Computed values

monoclinic CrO6W in P21, +3.6% shear strain between [001] and [100] by GGA-PBEsol => strain energy per atom 2.862 meV per atom, shear component of the stress tensor 1.958 GPa
monoclinic F6LiNi3O2 in P21/c by r²SCAN => total magnetic moment per atom 0.58 μB per atom
orthorhombic CdMgO8S2 in Amm2 by PBEsol+D3(BJ) => enthalpy of formation -1.70 eV/atom
In3GaTe4 in I422, +1.5% biaxial strain in the (001) plane by GGA-PBEsol => strain energy per atom 1.976 meV per atom, average in-plane normal stress (+ tensile, − compressive) 0.728 GPa